Calculated properties

Formula, Symmetry, Method, Average volume per atom [Å^3/atom]
GaGeSbTe₄, #119, PET-OMat-S (machine-learned potential), 30.9
C₄Hf₂NbTa, #99, PET-OMAD-S (machine-learned potential), 11.6